Formula  Space group  Theory  E_f [eV/atom]
BaVSi₂O₆  I4/m, #87  r2SCAN+U  -3.0